Simulation summary

formula, symmetry, theory, remark, ΔH_mix relative to Ti₃WCo₂ (P4/mmm) and Nb₃WCo₂ (P4/mmm) [meV atom⁻¹]
TiNb₅W₂Co₄, "I4/mmm, tetragonal", optB88-vdW, doubtful: it includes the strain energy of another functional's geometry, -2.246